The (101) surface of Ba3TiO5 [I4/mcm, No. 140] was studied in r2SCAN meta-GGA (remark: may be polar), where its E_surf equals 0.93 J/m².

Within r2SCAN+rVV10, the (10-1) surface of NiIrSb6 [C2/m] (no spin) is found to have an E_surf of 0.86 J/m².

The (01-11) surface of AgSn2Te3 [P-3m1, No. 164] was studied in r2SCAN+rVV10, where its E_surf equals 0.47 J/m².

The (100) surface of LaZn3As3 [Pnma, No. 62] (alternate slab termination) was studied in r2SCAN+D4, where its E_surf equals 0.63 J/m².

The (0001) surface of Ba3Ga4O9 [R-3m, No. 166] was studied in r2SCAN meta-GGA, where its E_surf equals 0.58 J/m².

Within r2SCAN meta-GGA, the (01-15) surface of Li2CuAl2 [R-3m, No. 166] is found to have an E_surf of 1.08 J/m².

The (0001) surface of Mg5Hf3 [P-6m2, No. 187] was studied in r2SCAN meta-GGA, where its E_surf equals 0.77 J/m².

The (001) surface of CaLaGa3OS6 [P2_1, No. 4] was studied in r2SCAN meta-GGA, where its E_surf equals 0.68 J/m².